Calculated properties

BeAg2PbTe3Se [P1]; GGA-PBEsol; lowest optical-branch frequency at the BZ center (negative for an imaginary mode): 30.90 cm-1
L12 Mn3Ge [Pm-3m], under uniaxial strain of -1.2% in the [001] direction; r²SCAN; lowest optical-branch frequency at the BZ center (negative for an imaginary mode): 181.4 cm-1
KLiSe [P4/nmm], under an applied pressure of 1.5 GPa; GGA-PBEsol; lowest optical-branch frequency at the BZ center (negative for an imaginary mode): 94.68 cm-1; average lattice thermal conductivity at 300 K: 4.875 W m-1 K-1; lattice thermal conductivity κ⊥ (normal to c) at 300 K: 5.814 W m-1 K-1; direction-averaged lattice contribution to the thermal conductivity at 300 K with every element isotopically pure: 5.221 W m-1 K-1
C2BrNO [P-1], under an applied pressure of 1.5 GPa; r²SCAN+D3(BJ); lowest optical-branch frequency at the BZ center (negative for an imaginary mode): 47.68 cm-1